- Ir$_3$Si$_2$ (P$\bar{3}$m1, no. 164): PET-OMat-S (machine-learned potential) polycrystalline shear modulus in the Voigt-Reuss-Hill approximation 105.5 GPa, isotropic Young's modulus in the Voigt–Reuss–Hill (VRH) scheme 275.8 GPa, elastic constant C$_{11}$ 397.1 GPa, elastic constant C$_{12}$ 168.8 GPa, elastic constant C$_{13}$ 190.4 GPa, elastic constant C$_{33}$ 279.4 GPa
- TaMo$_6$ (R$\bar{3}$m, no. 166): PET-MAD-S 1.6 (machine-learned potential) polycrystalline shear modulus in the Voigt-Reuss-Hill approximation 93.44 GPa, isotropic Young's modulus in the Voigt–Reuss–Hill (VRH) scheme 238.0 GPa, elastic constant C$_{11}$ 297.7 GPa, elastic constant C$_{12}$ 111.1 GPa, elastic constant C$_{13}$ 116.4 GPa, elastic constant C$_{33}$ 295.1 GPa
- RhAg$_8$ (I4/mmm, no. 139): PET-OMat-S (machine-learned potential) polycrystalline shear modulus in the Voigt-Reuss-Hill approximation 27.06 GPa, isotropic Young's modulus in the Voigt–Reuss–Hill (VRH) scheme 74.02 GPa, elastic constant C$_{11}$ 142.6 GPa, elastic constant C$_{12}$ 56.31 GPa, elastic constant C$_{13}$ 82.47 GPa, elastic constant C$_{33}$ 112.3 GPa
- MgCd$_2$HgSe$_4$ (I$\bar{4}$2m, no. 121): SevenNet-l3i5 (machine-learned potential) polycrystalline shear modulus in the Voigt-Reuss-Hill approximation 14.24 GPa, isotropic Young's modulus in the Voigt–Reuss–Hill (VRH) scheme 38.52 GPa, elastic constant C$_{11}$ 54.59 GPa, elastic constant C$_{12}$ 37.60 GPa, elastic constant C$_{13}$ 37.79 GPa, elastic constant C$_{33}$ 55.78 GPa
- MgPb$_3$S$_2$Se$_2$ (R$\bar{3}$m, no. 166): GGA-PBEsol polycrystalline shear modulus in the Voigt-Reuss-Hill approximation 29.29 GPa, isotropic Young's modulus in the Voigt–Reuss–Hill (VRH) scheme 75.56 GPa, elastic constant C$_{11}$ 90.17 GPa, elastic constant C$_{12}$ 40.49 GPa, elastic constant C$_{13}$ 46.49 GPa, elastic constant C$_{33}$ 92.18 GPa
- Co$_4$Pd$_4$PtNi$_4$ (I4/m, no. 87): EAM (force field) polycrystalline shear modulus in the Voigt-Reuss-Hill approximation 51.79 GPa, isotropic Young's modulus in the Voigt–Reuss–Hill (VRH) scheme 141.6 GPa, elastic constant C$_{11}$ 222.1 GPa, elastic constant C$_{12}$ 147.9 GPa, elastic constant C$_{13}$ 162.2 GPa, elastic constant C$_{33}$ 214.3 GPa
- LaTaN$_2$O (P2$_1$/m, no. 11): GGA-PBEsol polycrystalline shear modulus in the Voigt-Reuss-Hill approximation 40.90 GPa, isotropic Young's modulus in the Voigt–Reuss–Hill (VRH) scheme 109.5 GPa, Poisson's ratio (Voigt–Reuss–Hill average) 0.339, polycrystalline P-wave velocity 4.894 km/s, v$_t$ (polycrystal) 2.416 km/s
- Ta$_2$Rh (I4/mcm, no. 140): PET-OMAD-S (machine-learned potential) polycrystalline shear modulus in the Voigt-Reuss-Hill approximation 54.61 GPa, isotropic Young's modulus in the Voigt–Reuss–Hill (VRH) scheme 151.2 GPa, elastic constant C$_{11}$ 304.4 GPa, elastic constant C$_{12}$ 193.9 GPa, elastic constant C$_{13}$ 154.3 GPa, elastic constant C$_{33}$ 355.1 GPa
- Li$_3$PTe$_4$ (Pmn2$_1$, no. 31): PET-OMat-S (machine-learned potential) polycrystalline shear modulus in the Voigt-Reuss-Hill approximation 8.38 GPa, isotropic Young's modulus in the Voigt–Reuss–Hill (VRH) scheme 21.96 GPa, highest phonon frequency at q = 0 for the cell used in the calculation 360.8 cm-1, Poisson's ratio (Voigt–Reuss–Hill average) 0.310, polycrystalline P-wave velocity 2.806 km/s, v$_t$ (polycrystal) 1.474 km/s
- Be$_2$Mg$_5$ZnS$_8$ (C2, no. 5): MACE-MPA-0 (machine-learned potential) polycrystalline shear modulus in the Voigt-Reuss-Hill approximation 25.51 GPa, isotropic Young's modulus in the Voigt–Reuss–Hill (VRH) scheme 67.31 GPa, highest phonon frequency at q = 0 for the cell used in the calculation 469.0 cm-1, alloy formation enthalpy from the I$\bar{4}$2m parent compounds BeZn$_3$S$_4$ and BeMg$_3$S$_4$ 1.993 meV per atom, Poisson's ratio (Voigt–Reuss–Hill average) 0.320, polycrystalline P-wave velocity 6.384 km/s
- Ta3Ru4Al (P4/mmm): MACE-MPA-0 (machine-learned potential) polycrystalline shear modulus in the Voigt-Reuss-Hill approximation 60.38 GPa, isotropic Young's modulus in the Voigt–Reuss–Hill (VRH) scheme 167.2 GPa, elastic constant C$_{11}$ 321.8 GPa, elastic constant C$_{12}$ 206.6 GPa, elastic constant C$_{13}$ 220.5 GPa, elastic constant C$_{33}$ 250.2 GPa
- CrGeO4 (I41md): PET-OMat-S (machine-learned potential) polycrystalline shear modulus in the Voigt-Reuss-Hill approximation 101.8 GPa, isotropic Young's modulus in the Voigt–Reuss–Hill (VRH) scheme 262.1 GPa, elastic constant C$_{11}$ 429.0 GPa, elastic constant C$_{12}$ 16.41 GPa, elastic constant C$_{13}$ 135.7 GPa, elastic constant C$_{33}$ 434.6 GPa
- ordered Ba$_{0.75}$Ca$_{0.25}$O (Pm$\bar{3}$m, no. 221): rigid-ion Morse (force field) polycrystalline shear modulus in the Voigt-Reuss-Hill approximation 32.70 GPa, isotropic Young's modulus in the Voigt–Reuss–Hill (VRH) scheme 83.51 GPa, Poisson's ratio (Voigt–Reuss–Hill average) 0.277, polycrystalline P-wave velocity 4.364 km/s, v$_t$ (polycrystal) 2.424 km/s, θ$_D$^el 299.9 K
- Zr$_2$NbSi$_2$ (P4/mbm, no. 127): PET-OMAD-S (machine-learned potential) polycrystalline shear modulus in the Voigt-Reuss-Hill approximation 78.19 GPa, isotropic Young's modulus in the Voigt–Reuss–Hill (VRH) scheme 197.7 GPa, elastic constant C$_{11}$ 244.9 GPa, elastic constant C$_{12}$ 103.1 GPa, elastic constant C$_{13}$ 97.20 GPa, elastic constant C$_{33}$ 186.6 GPa
- YScIn$_2$N$_4$ (P4mm, no. 99): GGA-PBEsol polycrystalline shear modulus in the Voigt-Reuss-Hill approximation 108.6 GPa, isotropic Young's modulus in the Voigt–Reuss–Hill (VRH) scheme 270.9 GPa, elastic constant C$_{11}$ 328.0 GPa, elastic constant C$_{12}$ 72.79 GPa, elastic constant C$_{13}$ 127.1 GPa
- TiTaNi$_2$Al$_2$Si$_2$ (Pmm2, no. 25): MACE-MPA-0 (machine-learned potential) polycrystalline shear modulus in the Voigt-Reuss-Hill approximation 56.19 GPa, isotropic Young's modulus in the Voigt–Reuss–Hill (VRH) scheme 149.9 GPa, highest phonon frequency at q = 0 for the cell used in the calculation 367.4 cm-1, Poisson's ratio (Voigt–Reuss–Hill average) 0.334, polycrystalline P-wave velocity 5.753 km/s, v$_t$ (polycrystal) 2.870 km/s
- ZrO$_2$ (Pbcn, no. 60): rigid-ion Morse (force field) polycrystalline shear modulus in the Voigt-Reuss-Hill approximation 108.6 GPa, isotropic Young's modulus in the Voigt–Reuss–Hill (VRH) scheme 284.2 GPa, Poisson's ratio (Voigt–Reuss–Hill average) 0.308, polycrystalline P-wave velocity 8.517 km/s, v$_t$ (polycrystal) 4.485 km/s, θ$_D$^el 641.1 K; vs experiment: ZrO2 (monoclinic, P21/c): shear modulus = 97 GPa (polycrystal, extrapolated to zero porosity); ZrO2 (phase not stated): Young's modulus = 210 GPa (ceramic), Poisson's ratio = 0.31 (ceramic, sintered), longitudinal speed of sound = 7020 m/s (ceramic, sample density 5.70 g/cm3), transverse speed of sound = 3660 m/s (ceramic, sample density 5.70 g/cm3)
- InGa$_2$BP$_4$ (Pm, no. 6): GFN1-xTB (tight binding) polycrystalline shear modulus in the Voigt-Reuss-Hill approximation 38.26 GPa, isotropic Young's modulus in the Voigt–Reuss–Hill (VRH) scheme 99.14 GPa, alloy formation enthalpy from the Pmm2 parent compounds Ga$_3$BP$_4$ and In$_3$BP$_4$ -79.75 meV per atom, Poisson's ratio (Voigt–Reuss–Hill average) 0.295, empirically predicted hardness H$_V$ 5.777 GPa, polycrystalline P-wave velocity 5.766 km/s
- MgCd$_2$Zn$_2$S$_5$ (Imm2, no. 44): PET-OMAD-S (machine-learned potential) polycrystalline shear modulus in the Voigt-Reuss-Hill approximation 22.02 GPa, isotropic Young's modulus in the Voigt–Reuss–Hill (VRH) scheme 59.35 GPa, Poisson's ratio (Voigt–Reuss–Hill average) 0.348, polycrystalline P-wave velocity 4.809 km/s, v$_t$ (polycrystal) 2.323 km/s, θ$_D$^el 277.5 K
- ordered W$_{0.5}$Mo$_{0.5}$Si (P4mm, no. 99): PET-OMat-S (machine-learned potential) polycrystalline shear modulus in the Voigt-Reuss-Hill approximation 152.6 GPa, isotropic Young's modulus in the Voigt–Reuss–Hill (VRH) scheme 373.3 GPa, elastic constant C$_{11}$ 343.0 GPa, elastic constant C$_{12}$ 164.3 GPa, elastic constant C$_{13}$ 151.1 GPa, elastic constant C$_{33}$ 407.5 GPa
- Sn$_5$CdTe$_3$Se$_3$ (P1, no. 1): PET-MAD-S 1.6 (machine-learned potential) polycrystalline shear modulus in the Voigt-Reuss-Hill approximation 15.36 GPa, isotropic Young's modulus in the Voigt–Reuss–Hill (VRH) scheme 38.52 GPa, highest phonon frequency at q = 0 for the cell used in the calculation 151.3 cm-1, Poisson's ratio (Voigt–Reuss–Hill average) 0.254, polycrystalline P-wave velocity 2.781 km/s, v$_t$ (polycrystal) 1.597 km/s
- AlIn3Se4 (Cm): rev-vdW-DF2 polycrystalline shear modulus in the Voigt-Reuss-Hill approximation 14.85 GPa, isotropic Young's modulus in the Voigt–Reuss–Hill (VRH) scheme 37.45 GPa, highest phonon frequency at q = 0 for the cell used in the calculation 338.9 cm-1, alloy formation enthalpy from the R3m parent compounds InSe and AlSe 3.874 meV per atom, Poisson's ratio (Voigt–Reuss–Hill average) 0.261
- In$_2$Ga$_5$Sb$_7$ (Cm, no. 8): PET-OMat-S (machine-learned potential) polycrystalline shear modulus in the Voigt-Reuss-Hill approximation 23.69 GPa, isotropic Young's modulus in the Voigt–Reuss–Hill (VRH) scheme 59.36 GPa, Poisson's ratio (Voigt–Reuss–Hill average) 0.253, empirically predicted hardness H$_V$ 3.576 GPa
- Sr4CrMoO8 (Cmmm): GGA-PBEsol (remark: doubtful) polycrystalline shear modulus in the Voigt-Reuss-Hill approximation 70.07 GPa, isotropic Young's modulus in the Voigt–Reuss–Hill (VRH) scheme 180.0 GPa, highest phonon frequency at q = 0 for the cell used in the calculation 781.8 cm-1, alloy formation enthalpy from the I4/mmm parent compounds Sr$_2$MoO$_4$ and Sr$_2$CrO$_4$ -40.45 meV per atom, Poisson's ratio (Voigt–Reuss–Hill average) 0.285, polycrystalline P-wave velocity 6.441 km/s